Relaxed structures from a DFT study of C2H5 adsorbed on Ir(111) precovered with 7.8 CO per nm²

They can include metastable forms and reference structures, such as a clean host or a free molecule. Learned potentials proposed many of the starting structures, and made any amorphous part.

A slab (C10H5Ir96O8), relaxed in rev-vdW-DF2 with the first 64 atoms held:
119
Lattice="10.9144 0 0 -5.4572 9.4522 0 0 0 27.5" pbc="T T F"
Ir 1.364 0.788 6
Ir 4.093 0.788 6
Ir 6.822 0.788 6
Ir 9.55 0.788 6
Ir 0 3.151 6
Ir 2.729 3.151 6
Ir 5.457 3.151 6
Ir 8.186 3.151 6
Ir -1.364 5.514 6
Ir 1.364 5.514 6
Ir 4.093 5.514 6
Ir 6.822 5.514 6
Ir -2.729 7.877 6
Ir 0 7.877 6
Ir 2.729 7.877 6
Ir 5.457 7.877 6
Ir 0 0 8.228
Ir 2.729 0 8.228
Ir 5.457 0 8.228
Ir 8.186 0 8.228
Ir -1.364 2.363 8.228
Ir 1.364 2.363 8.228
Ir 4.093 2.363 8.228
Ir 6.822 2.363 8.228
Ir -2.729 4.726 8.228
Ir 0 4.726 8.228
Ir 2.729 4.726 8.228
Ir 5.457 4.726 8.228
Ir -4.093 7.089 8.228
Ir -1.364 7.089 8.228
Ir 1.364 7.089 8.228
Ir 4.093 7.089 8.228
Ir 0 1.575 10.456
Ir 2.729 1.575 10.456
Ir 5.457 1.575 10.456
Ir 8.186 1.575 10.456
Ir -1.364 3.938 10.456
Ir 1.364 3.938 10.456
Ir 4.093 3.938 10.456
Ir 6.822 3.938 10.456
Ir -2.729 6.301 10.456
Ir 0 6.301 10.456
Ir 2.729 6.301 10.456
Ir 5.457 6.301 10.456
Ir -4.093 8.665 10.456
Ir -1.364 8.665 10.456
Ir 1.364 8.665 10.456
Ir 4.093 8.665 10.456
Ir 1.364 0.788 12.684
Ir 4.093 0.788 12.684
Ir 6.822 0.788 12.684
Ir 9.55 0.788 12.684
Ir 0 3.151 12.684
Ir 2.729 3.151 12.684
Ir 5.457 3.151 12.684
Ir 8.186 3.151 12.684
Ir -1.364 5.514 12.684
Ir 1.364 5.514 12.684
Ir 4.093 5.514 12.684
Ir 6.822 5.514 12.684
Ir -2.729 7.877 12.684
Ir 0 7.877 12.684
Ir 2.729 7.877 12.684
Ir 5.457 7.877 12.684
Ir 5.483 0.002 14.901
Ir 9.543 2.347 14.889
Ir 1.358 2.365 14.881
Ir 4.103 2.363 14.876
Ir 0.015 4.733 14.915
Ir 2.713 4.729 14.908
Ir 5.461 4.72 14.894
Ir 8.181 4.711 14.887
Ir -4.1 7.107 14.892
Ir -1.341 7.084 14.888
Ir 1.378 7.078 14.947
Ir 4.08 7.097 14.902
Ir -2.721 9.443 14.882
Ir 2.726 9.449 14.948
Ir 5.453 9.438 14.906
Ir 6.82 2.342 14.954
Ir 0.017 1.576 17.03
Ir 2.726 1.568 17.017
Ir -1.375 3.936 17.034
Ir 4.103 3.927 17.031
Ir -2.727 6.289 17.034
Ir 5.481 6.298 17.027
Ir -1.357 8.659 17.025
Ir 6.816 4.002 17.182
Ir 1.352 8.665 17.238
Ir 5.409 1.6 17.283
Ir 8.213 1.627 17.292
Ir 1.361 3.871 17.292
Ir -0.047 6.283 17.294
Ir 2.771 6.26 17.26
Ir -4.027 8.66 17.296
Ir 4.147 8.664 17.273
C 4.962 1.606 19.077
C 8.413 1.815 19.115
C 1.312 3.488 19.101
C 2.965 6.025 19.083
C -0.188 6.217 19.129
C 4.332 8.638 19.11
C -3.655 8.741 19.103
C 1.313 8.708 19.087
C 6.594 4.369 19.297
H 5.655 4.931 19.436
H -2.97 6.077 19.477
H 6.444 3.393 19.773
H -2.246 4.517 19.945
C 7.738 5.098 19.96
O 4.66 1.617 20.196
O 1.267 3.217 20.225
O 3.094 5.858 20.221
O 1.306 8.74 20.243
O -3.381 8.79 20.226
O 8.543 1.937 20.259
O -0.255 6.164 20.283
O 4.456 8.623 20.26
H 7.495 5.324 21.016

A slab (C10H5Ir96O8), relaxed in rev-vdW-DF2 with the first 64 atoms held:
119
Lattice="10.9144 0 0 -5.4572 9.4522 0 0 0 27.5" pbc="T T F"
Ir 1.364 0.788 6
Ir 4.093 0.788 6
Ir 6.822 0.788 6
Ir 9.55 0.788 6
Ir 0 3.151 6
Ir 2.729 3.151 6
Ir 5.457 3.151 6
Ir 8.186 3.151 6
Ir -1.364 5.514 6
Ir 1.364 5.514 6
Ir 4.093 5.514 6
Ir 6.822 5.514 6
Ir -2.729 7.877 6
Ir 0 7.877 6
Ir 2.729 7.877 6
Ir 5.457 7.877 6
Ir 0 0 8.228
Ir 2.729 0 8.228
Ir 5.457 0 8.228
Ir 8.186 0 8.228
Ir -1.364 2.363 8.228
Ir 1.364 2.363 8.228
Ir 4.093 2.363 8.228
Ir 6.822 2.363 8.228
Ir -2.729 4.726 8.228
Ir 0 4.726 8.228
Ir 2.729 4.726 8.228
Ir 5.457 4.726 8.228
Ir -4.093 7.089 8.228
Ir -1.364 7.089 8.228
Ir 1.364 7.089 8.228
Ir 4.093 7.089 8.228
Ir 0 1.575 10.456
Ir 2.729 1.575 10.456
Ir 5.457 1.575 10.456
Ir 8.186 1.575 10.456
Ir -1.364 3.938 10.456
Ir 1.364 3.938 10.456
Ir 4.093 3.938 10.456
Ir 6.822 3.938 10.456
Ir -2.729 6.301 10.456
Ir 0 6.301 10.456
Ir 2.729 6.301 10.456
Ir 5.457 6.301 10.456
Ir -4.093 8.665 10.456
Ir -1.364 8.665 10.456
Ir 1.364 8.665 10.456
Ir 4.093 8.665 10.456
Ir 1.364 0.788 12.684
Ir 4.093 0.788 12.684
Ir 6.822 0.788 12.684
Ir 9.55 0.788 12.684
Ir 0 3.151 12.684
Ir 2.729 3.151 12.684
Ir 5.457 3.151 12.684
Ir 8.186 3.151 12.684
Ir -1.364 5.514 12.684
Ir 1.364 5.514 12.684
Ir 4.093 5.514 12.684
Ir 6.822 5.514 12.684
Ir -2.729 7.877 12.684
Ir 0 7.877 12.684
Ir 2.729 7.877 12.684
Ir 5.457 7.877 12.684
Ir 8.168 0.005 14.907
Ir 1.374 2.364 14.883
Ir 4.102 2.351 14.882
Ir 9.544 2.36 14.882
Ir 0.02 4.733 14.913
Ir 2.718 4.731 14.91
Ir 5.466 4.71 14.887
Ir 8.187 4.717 14.894
Ir -4.077 7.105 14.889
Ir -1.343 7.096 14.91
Ir 1.366 7.08 14.948
Ir 4.076 7.087 14.882
Ir -2.722 9.437 14.906
Ir 0.012 9.447 14.943
Ir 5.454 9.445 14.881
Ir 6.825 2.343 14.953
Ir 0.013 1.571 17.024
Ir 2.719 1.569 17.027
Ir -1.362 3.931 17.034
Ir 4.118 3.935 17.033
Ir -2.734 6.288 17.04
Ir 5.478 6.295 17.014
Ir 4.108 8.659 17.027
Ir 6.834 4.001 17.196
Ir 1.4 8.667 17.239
Ir 5.435 1.619 17.27
Ir 8.243 1.606 17.297
Ir 1.382 3.873 17.283
Ir -0.012 6.26 17.274
Ir 2.803 6.281 17.284
Ir -4.142 8.661 17.298
Ir -1.398 8.659 17.269
C 8.637 1.705 19.097
C 5.116 1.776 19.084
C 1.466 3.489 19.091
C 0.006 6.101 19.109
C 3.16 6.184 19.094
C -1.562 8.593 19.105
C -4.516 8.678 19.107
C 1.504 8.718 19.085
C 6.75 4.317 19.325
H -2.942 6.143 19.352
H 5.757 4.739 19.541
H 6.793 3.33 19.794
H -2.104 4.665 19.918
C 7.841 5.182 19.908
O 8.905 1.793 20.221
O 4.891 1.875 20.215
O 1.528 3.22 20.215
O 3.407 6.107 20.223
O -4.784 8.682 20.233
O 1.564 8.751 20.24
O 0.053 5.996 20.26
O -1.678 8.53 20.255
H 7.601 5.479 20.946

A slab (C10H5Ir96O8), relaxed in rev-vdW-DF2 with the first 64 atoms held:
119
Lattice="10.9144 0 0 -5.4572 9.4522 0 0 0 27.5" pbc="T T F"
Ir 1.364 0.788 6
Ir 4.093 0.788 6
Ir 6.822 0.788 6
Ir 9.55 0.788 6
Ir 0 3.151 6
Ir 2.729 3.151 6
Ir 5.457 3.151 6
Ir 8.186 3.151 6
Ir -1.364 5.514 6
Ir 1.364 5.514 6
Ir 4.093 5.514 6
Ir 6.822 5.514 6
Ir -2.729 7.877 6
Ir 0 7.877 6
Ir 2.729 7.877 6
Ir 5.457 7.877 6
Ir 0 0 8.228
Ir 2.729 0 8.228
Ir 5.457 0 8.228
Ir 8.186 0 8.228
Ir -1.364 2.363 8.228
Ir 1.364 2.363 8.228
Ir 4.093 2.363 8.228
Ir 6.822 2.363 8.228
Ir -2.729 4.726 8.228
Ir 0 4.726 8.228
Ir 2.729 4.726 8.228
Ir 5.457 4.726 8.228
Ir -4.093 7.089 8.228
Ir -1.364 7.089 8.228
Ir 1.364 7.089 8.228
Ir 4.093 7.089 8.228
Ir 0 1.575 10.456
Ir 2.729 1.575 10.456
Ir 5.457 1.575 10.456
Ir 8.186 1.575 10.456
Ir -1.364 3.938 10.456
Ir 1.364 3.938 10.456
Ir 4.093 3.938 10.456
Ir 6.822 3.938 10.456
Ir -2.729 6.301 10.456
Ir 0 6.301 10.456
Ir 2.729 6.301 10.456
Ir 5.457 6.301 10.456
Ir -4.093 8.665 10.456
Ir -1.364 8.665 10.456
Ir 1.364 8.665 10.456
Ir 4.093 8.665 10.456
Ir 1.364 0.788 12.684
Ir 4.093 0.788 12.684
Ir 6.822 0.788 12.684
Ir 9.55 0.788 12.684
Ir 0 3.151 12.684
Ir 2.729 3.151 12.684
Ir 5.457 3.151 12.684
Ir 8.186 3.151 12.684
Ir -1.364 5.514 12.684
Ir 1.364 5.514 12.684
Ir 4.093 5.514 12.684
Ir 6.822 5.514 12.684
Ir -2.729 7.877 12.684
Ir 0 7.877 12.684
Ir 2.729 7.877 12.684
Ir 5.457 7.877 12.684
Ir 8.169 0.007 14.909
Ir 4.096 2.34 14.903
Ir 6.827 2.344 14.947
Ir 1.374 2.356 14.88
Ir 9.543 2.353 14.883
Ir 0.004 4.74 14.885
Ir 2.737 4.734 14.887
Ir 5.469 4.705 14.89
Ir 8.178 4.719 14.887
Ir -4.076 7.105 14.885
Ir -1.343 7.102 14.913
Ir 1.366 7.088 14.944
Ir 4.076 7.091 14.881
Ir -5.452 9.445 14.88
Ir 0.005 9.448 14.947
Ir 2.737 0.004 14.956
Ir 0.002 1.59 17.03
Ir -1.354 3.93 17.027
Ir 1.358 3.926 17.023
Ir 4.112 3.937 17.03
Ir -2.729 6.281 17.039
Ir 5.476 6.292 17.012
Ir 4.107 8.657 17.027
Ir 5.461 1.608 17.249
Ir 6.835 4.002 17.197
Ir 1.406 8.652 17.243
Ir 2.684 1.62 17.281
Ir 8.249 1.603 17.299
Ir 0.002 6.233 17.285
Ir 2.801 6.254 17.298
Ir -4.147 8.642 17.288
Ir -1.38 8.64 17.267
C 5.365 1.657 19.09
C 8.631 1.692 19.103
C 2.402 1.886 19.091
C 0.08 5.926 19.102
C 3.152 6.043 19.099
C -4.525 8.526 19.094
C -1.502 8.512 19.103
C 1.573 8.608 19.085
C 6.752 4.352 19.322
H -2.923 6.169 19.281
H 5.753 4.762 19.535
H 6.813 3.375 19.807
H -2.118 4.717 19.945
C 7.834 5.239 19.887
O 5.296 1.661 20.245
O 8.886 1.769 20.23
O 2.195 2.047 20.218
O 0.168 5.722 20.238
O 3.402 5.893 20.22
O -4.78 8.447 20.221
O 1.68 8.571 20.236
O -1.597 8.412 20.253
H 7.571 5.603 20.897

A slab (C10H5Ir96O8), relaxed in rev-vdW-DF2 with the first 64 atoms held:
119
Lattice="10.9144 0 0 -5.4572 9.4522 0 0 0 27.5" pbc="T T F"
Ir 1.364 0.788 6
Ir 4.093 0.788 6
Ir 6.822 0.788 6
Ir 9.55 0.788 6
Ir 0 3.151 6
Ir 2.729 3.151 6
Ir 5.457 3.151 6
Ir 8.186 3.151 6
Ir -1.364 5.514 6
Ir 1.364 5.514 6
Ir 4.093 5.514 6
Ir 6.822 5.514 6
Ir -2.729 7.877 6
Ir 0 7.877 6
Ir 2.729 7.877 6
Ir 5.457 7.877 6
Ir 0 0 8.228
Ir 2.729 0 8.228
Ir 5.457 0 8.228
Ir 8.186 0 8.228
Ir -1.364 2.363 8.228
Ir 1.364 2.363 8.228
Ir 4.093 2.363 8.228
Ir 6.822 2.363 8.228
Ir -2.729 4.726 8.228
Ir 0 4.726 8.228
Ir 2.729 4.726 8.228
Ir 5.457 4.726 8.228
Ir -4.093 7.089 8.228
Ir -1.364 7.089 8.228
Ir 1.364 7.089 8.228
Ir 4.093 7.089 8.228
Ir 0 1.575 10.456
Ir 2.729 1.575 10.456
Ir 5.457 1.575 10.456
Ir 8.186 1.575 10.456
Ir -1.364 3.938 10.456
Ir 1.364 3.938 10.456
Ir 4.093 3.938 10.456
Ir 6.822 3.938 10.456
Ir -2.729 6.301 10.456
Ir 0 6.301 10.456
Ir 2.729 6.301 10.456
Ir 5.457 6.301 10.456
Ir -4.093 8.665 10.456
Ir -1.364 8.665 10.456
Ir 1.364 8.665 10.456
Ir 4.093 8.665 10.456
Ir 1.364 0.788 12.684
Ir 4.093 0.788 12.684
Ir 6.822 0.788 12.684
Ir 9.55 0.788 12.684
Ir 0 3.151 12.684
Ir 2.729 3.151 12.684
Ir 5.457 3.151 12.684
Ir 8.186 3.151 12.684
Ir -1.364 5.514 12.684
Ir 1.364 5.514 12.684
Ir 4.093 5.514 12.684
Ir 6.822 5.514 12.684
Ir -2.729 7.877 12.684
Ir 0 7.877 12.684
Ir 2.729 7.877 12.684
Ir 5.457 7.877 12.684
Ir 0.005 0.02 14.89
Ir 2.745 0.011 14.912
Ir 8.177 0.011 14.909
Ir 4.089 2.345 14.902
Ir 6.829 2.348 14.904
Ir -1.351 2.37 14.944
Ir 1.358 2.369 14.946
Ir -2.714 4.709 14.887
Ir 0.002 4.712 14.902
Ir 2.722 4.709 14.878
Ir 5.461 4.721 14.887
Ir -4.094 7.093 14.882
Ir -1.354 7.1 14.889
Ir 1.361 7.102 14.884
Ir 4.097 7.096 14.884
Ir 5.464 0.012 14.976
Ir 4.111 3.975 17.028
Ir 6.815 3.978 17.037
Ir -2.759 6.299 17.031
Ir 0.008 6.298 17.024
Ir 2.77 6.288 17.021
Ir -4.104 8.617 17.04
Ir 4.126 8.622 17.036
Ir 2.734 1.566 17.249
Ir 8.192 1.57 17.227
Ir 5.463 6.298 17.204
Ir 0.007 1.53 17.263
Ir 5.464 1.61 17.262
Ir -1.387 3.996 17.293
Ir 1.399 3.99 17.279
Ir -1.369 8.605 17.288
Ir 1.405 8.6 17.298
C 5.459 2.116 19.046
C -0.002 1.245 19.09
C 2.755 1.539 19.097
C 8.161 1.559 19.079
C -1.483 4.271 19.116
C 1.568 4.296 19.095
C -1.399 8.332 19.114
C 1.627 8.255 19.1
C 5.314 6.253 19.343
H 5.199 5.194 19.621
H 4.372 6.764 19.598
H -4.306 7.945 19.822
H -3.485 6.362 19.865
C 6.481 6.879 20.078
O -0.009 1.044 20.229
O 8.14 1.549 20.233
O 5.452 2.46 20.152
O 1.686 4.5 20.228
O 1.773 8.014 20.223
O 2.766 1.514 20.252
O -1.544 4.459 20.256
O -1.385 8.152 20.256
H 6.313 6.824 21.169

A slab (C8Ir96O8), relaxed in rev-vdW-DF2 with the first 64 atoms held:
112
Lattice="10.9144 0 0 -5.4572 9.4522 0 0 0 27.5" pbc="T T F"
Ir 1.364 0.788 6
Ir 4.093 0.788 6
Ir 6.822 0.788 6
Ir 9.55 0.788 6
Ir 0 3.151 6
Ir 2.729 3.151 6
Ir 5.457 3.151 6
Ir 8.186 3.151 6
Ir -1.364 5.514 6
Ir 1.364 5.514 6
Ir 4.093 5.514 6
Ir 6.822 5.514 6
Ir -2.729 7.877 6
Ir 0 7.877 6
Ir 2.729 7.877 6
Ir 5.457 7.877 6
Ir 0 0 8.228
Ir 2.729 0 8.228
Ir 5.457 0 8.228
Ir 8.186 0 8.228
Ir -1.364 2.363 8.228
Ir 1.364 2.363 8.228
Ir 4.093 2.363 8.228
Ir 6.822 2.363 8.228
Ir -2.729 4.726 8.228
Ir 0 4.726 8.228
Ir 2.729 4.726 8.228
Ir 5.457 4.726 8.228
Ir -4.093 7.089 8.228
Ir -1.364 7.089 8.228
Ir 1.364 7.089 8.228
Ir 4.093 7.089 8.228
Ir 0 1.575 10.456
Ir 2.729 1.575 10.456
Ir 5.457 1.575 10.456
Ir 8.186 1.575 10.456
Ir -1.364 3.938 10.456
Ir 1.364 3.938 10.456
Ir 4.093 3.938 10.456
Ir 6.822 3.938 10.456
Ir -2.729 6.301 10.456
Ir 0 6.301 10.456
Ir 2.729 6.301 10.456
Ir 5.457 6.301 10.456
Ir -4.093 8.665 10.456
Ir -1.364 8.665 10.456
Ir 1.364 8.665 10.456
Ir 4.093 8.665 10.456
Ir 1.364 0.788 12.684
Ir 4.093 0.788 12.684
Ir 6.822 0.788 12.684
Ir 9.55 0.788 12.684
Ir 0 3.151 12.684
Ir 2.729 3.151 12.684
Ir 5.457 3.151 12.684
Ir 8.186 3.151 12.684
Ir -1.364 5.514 12.684
Ir 1.364 5.514 12.684
Ir 4.093 5.514 12.684
Ir 6.822 5.514 12.684
Ir -2.729 7.877 12.684
Ir 0 7.877 12.684
Ir 2.729 7.877 12.684
Ir 5.457 7.877 12.684
Ir 8.171 0.004 14.914
Ir 4.098 2.345 14.887
Ir 6.825 2.332 14.913
Ir 1.375 2.362 14.89
Ir 9.551 2.357 14.884
Ir -2.715 4.728 14.881
Ir 0.026 4.735 14.911
Ir 2.712 4.732 14.912
Ir 5.452 4.719 14.872
Ir -4.08 7.112 14.895
Ir -1.344 7.106 14.912
Ir 4.074 7.089 14.888
Ir -2.723 9.44 14.908
Ir 5.453 9.444 14.887
Ir 1.361 7.08 14.958
Ir 0.012 9.449 14.952
Ir 0.015 1.566 17.03
Ir 2.724 1.571 17.033
Ir -1.378 3.939 17.032
Ir 4.13 3.94 17.036
Ir 6.835 3.97 17.041
Ir -2.742 6.269 17.048
Ir 5.492 6.271 17.031
Ir 4.111 8.655 17.036
Ir 1.402 8.663 17.249
Ir 5.45 1.631 17.289
Ir 8.246 1.607 17.295
Ir 1.38 3.876 17.277
Ir -0.025 6.261 17.285
Ir 2.803 6.277 17.288
Ir -4.137 8.65 17.299
Ir -1.394 8.668 17.259
C 8.546 1.807 19.109
C 5.36 1.966 19.107
C 1.439 3.51 19.092
C -0.195 6.063 19.114
C 3.117 6.162 19.108
C -4.486 8.662 19.115
C -1.528 8.738 19.102
C 1.507 8.689 19.095
O 8.754 1.951 20.237
O 5.314 2.194 20.24
O 1.486 3.255 20.218
O 3.322 6.075 20.242
O -4.741 8.668 20.242
O 1.568 8.705 20.249
O -0.298 5.927 20.257
O -1.611 8.796 20.253
